Simulation summary

| Crystal | Space group | Theory | Remark | Formation energy [eV/atom] |
|---|---|---|---|---|
| IrTi3 | Fm-3m, No. 225 | LAK | doubtful: the cells may be in different spin or electronic states, so their differences needn't come from the stated change | -0.6 |
| Cu2BrI | P42cm | r2SCAN+D3(BJ) | - | -0.3 |